Within DFT-r2SCAN, a (1$\bar{1}$1)-oriented surface of triclinic Ga$_{3}$In$_{28}$BO$_{48}$ in P$\bar{1}$, triclinic is found to have a surface energy γ of 0.9 J/m^2.
Within DFT-HSE06, hexagonal calcium gallium nitride (Ca$_{6}$GaN$_{5}$) in P6$_{3}$/mcm, hexagonal is found to have a theoretical smallest direct band-gap energy E$_{g}$,dir of 1.80 eV.
Within DFT-r2SCAN, tetragonal intermetallic LaPd$_{2}$Al$_{2}$ in P4/nmm, tetragonal is found to have a heat of formation of -0.9 eV/atom.
tetragonal intermetallic Ti$_{5}$Hg$_{3}$ in P4/mmm, tetragonal was studied in DFT-r2SCAN (remark: the magnetic order is undecided), where its maximum magnetic moment on an individual atom equals 1.01 μB, its μ$_{0M}$ equals 0.00 T, its abs(P(E$_{F}$)) equals 0.00 % and its energetic preference for ferromagnetism over the lowest-lying alternative ordering equals -2 meV per magnetic atom.